Computed values

## forsterite (magnesium orthosilicate) (Pnma), +1.5% axial strain in the [100] direction
r2SCAN results
mean electron mass: 0.42 electron masses

## Fe2ZrSi2 (I4/mmm), +1.2% biaxial strain in the (001) plane
PBE results
density of states within about 0.2 eV of the Fermi level: 0.655 states/eV per atom
energy relative to the unstrained cell: 3.065 meV/atom
mean in-plane stress, positive in tension: 3.086 GPa